Computed values

C6H5AsN2S2 (P-1)
functional: r²SCAN+rVV10
C–H nearest-neighbor distance: 1.08 Å
shortest C–C distance: 1.39 Å
N–S nearest-neighbor distance: 1.55 Å
As–N nearest-neighbor distance: 1.87 Å

Hg3O10SeTe2 (P21)
functional: r²SCAN+rVV10
C44: 18.9 GPa
C55: 16.2 GPa
C66: 17.7 GPa
C15: -4.5 GPa
C25: -5.9 GPa
C35: -1.8 GPa

Au3La2PtZn4 (P-4m2)
functional: r²SCAN
unscreened Drude ħω_p: 4.15 eV
minimum principal-axis bare plasma energy ħω_p,min: 3.14 eV
lowest plasmon energy: 11.13 eV
Q_LSP (−ε′/ε″) at 633 nm: 0.57
solar absorptance αs (opaque): 32 %
visible transmittance T_vis at a film thickness of 10 nm: 30 %

CoPd2Te4 (C2/m)
functional: r²SCAN
Co 3d orbital occupancy per atom: 7.9
occupied Co 3d band center relative to the Fermi level: -2.25 eV
Pd 4d orbital occupancy per atom: 9.2
occupied Pd 4d band center relative to the Fermi level: -3.56 eV
Te 5s orbital occupancy per atom: 1.9
occupied Te 5s band center relative to the Fermi level: -11.91 eV